When layered hexagonal AlN, held flat, with Hf substituted on 6.25% of cation sites and 2.08% of cation sites left vacant for charge compensation (stress-free, one quasi-random Al44Hf3N48 cell) is calculated with r²SCAN (remark: not checked against measurements), the energy above the wurtzite phase is 186.4 meV per formula unit.
When Mg+Si co-substituted AlN in the zinc blende structure (cation site fractions: Mg 12.5%, Si 12.5%) (stress-free, one quasi-random Al36Mg6Si6N48 cell) is calculated with r²SCAN (remark: not checked against measurements), the energy above the wurtzite phase is 8.5 meV per formula unit.
We ran HSE06 on r²SCAN+rVV10 geometries on La-substituted Al₀.₇₅Sc₀.₂₅N in the rocksalt structure (La cation-site fraction 2.08%) (stress-free, one quasi-random Al35Sc12LaN48 cell) (remark: the same calculation in r2SCAN+rVV10 missed its lab check) and found that its energy above the wurtzite phase is 221.6 meV per formula unit.
We ran HSE06 on r²SCAN+rVV10 geometries on B3-type Al₀.₇₅Sc₀.₂₅N with Gd at 2.08% cation-site occupancy (stress-free, one quasi-random Al35Sc12GdN48 cell) (remark: not checked against measurements) and found that its energy above the wurtzite phase is 111.7 meV per formula unit.